Calculated properties

* Y₇ScO₁₂ (space group C2/c): DFT (r2SCAN) formation energy -3.86 eV per atom